- hexagonal GdBeSi in P63/mmc: DFT (r2SCAN) theoretical density 5.99 g/cm^3, energy relative to competing phases -47 meV atom⁻¹, cohesive energy E_c 4.83 eV per atom, DOS(E_F) 0.41 per eV per atom
- tetragonal Ru2Sn3 in P-4c2: DFT (r2SCAN) theoretical density 9.69 g/cm^3, energy relative to competing phases -9 meV atom⁻¹, cohesive energy E_c 4.63 eV per atom